DFT results

According to DFT (PBEsol), HfZrSe4 [P21/m] (-1% uniaxial strain along [100]) has an orientationally averaged effective hole mass (harmonic average) of 0.274 m_e.

According to DFT-LDA, YNbO₄ (yttrium niobium oxide) [P4̄m2] has an orientationally averaged effective hole mass (harmonic average) of 1.303 m_e.

According to DFT (r2SCAN), TiO₂ (titanium oxide) [P3₂21] ((112̄0) biaxial strain, ε = +2.4%) (remark: doubtful) has an orientationally averaged effective hole mass (harmonic average) of 1.722 m_e. In experiments on unstrained TiO2 (anatase, I41/amd), the hole mass is 0.8 m_e.

At the DFT (PBEsol) level, RbMnSb (rubidium manganese antimonide) [P4/nmm] (remark: doubtful) shows an orientationally averaged effective hole mass (harmonic average) of 0.732 m_e.